Compound & Symmetry & System & Method & Result \\
\hline
MgSnN2 & Pna21 & (210) surface & r2SCAN+rVV10 & γ_surf 2.04 J/m^2 \\
K3PdHg2 & Immm & - & DFT (r2SCAN) & E_form -0.10 eV/atom \\
Na3Ir4Ge4 & I-43m & - & DFT (r2SCAN) & magnetic moment per atom 0.00 μ_B/atom \\
Nb₂VC₂ & C2/m, no. 12 & - & DFT (r2SCAN) & K_0 235 GPa \\
YW₁₅C₁₆ & Fmm2, no. 42 & isolated Y solute atom & DFT (r2SCAN) & dissolution energy of the dopant 3.71 eV; enthalpy of solution of the dopant at saturation 4.92 eV; solute misfit volume ΔV 8.0 Å³; binding energy of the impurity-vacancy pair 1.29 eV \\
Zr5O2N & C2/c & interstitial Cl & DFT (LDA) & change in total magnetization of the cell upon insertion of one Cl atom 0.00 μB \\
Mg8Hg3PdS12 & P1 & - & DFT (r2SCAN) & magnetic moment per atom 0.00 μ_B/atom \\
YGeSi(061) surface & Cmcm, no. 63 & - & DFT (r2SCAN) & γ_surf 0.81 J/m^2 \\